First-principles data

| compound | case | theory | WF [eV] |
|---|---|---|---|
| Y4Al2O | (100) film, about 11 Å thick (on the ordered crystal's own axes), with Er for the outermost Y | DFT-PBEsol | 3.0 |